Computed values

* BaRhIn₅ (P4/mmm): r2SCAN interband ε2 (0.5 eV) 35, interband ε2 (0.75 eV) 36, interband ε2 (1 eV) 41, interband ε2 (1.25 eV) 40, interband ε2 (1.5 eV) 35, interband ε2 (2 eV) 20
* FePt₂Cu (R3̄m): r2SCAN interband ε2 (0.5 eV) 69, interband ε2 (0.75 eV) 45, interband ε2 (1 eV) 30, interband ε2 (1.25 eV) 29, interband ε2 (1.5 eV) 26, interband ε2 (2 eV) 18
* Pu (P6₃/mmc): r2SCAN interband ε2 (3 eV) 21, interband ε2 (5 eV) 7.9
* Nb₄C₂BiS (P6̄m2): r2SCAN interband ε2 (0.5 eV) 58, interband ε2 (0.75 eV) 58, interband ε2 (1 eV) 59, interband ε2 (1.25 eV) 40, interband ε2 (1.5 eV) 38, interband ε2 (2 eV) 20
* BaLaCoO4 (Cm): r2SCAN+U interband ε2 (3 eV) 2.2, interband ε2 (5 eV) 1.4
* IrIn₆Sb₂ (P6̄2m): r2SCAN+rVV10 interband ε2 (3 eV) 17, interband ε2 (5 eV) 5.5
* FeRh5Pd2 (I4/mmm): r2SCAN interband ε2 (0.5 eV) 215, interband ε2 (0.75 eV) 114, interband ε2 (1 eV) 78, interband ε2 (1.25 eV) 56, interband ε2 (1.5 eV) 45, interband ε2 (2 eV) 29
* Sc₂MnGeC (P4/mmm): r2SCAN interband ε2 (0.5 eV) 43, interband ε2 (0.75 eV) 35, interband ε2 (1 eV) 31, interband ε2 (1.25 eV) 30, interband ε2 (1.5 eV) 18, interband ε2 (2 eV) 14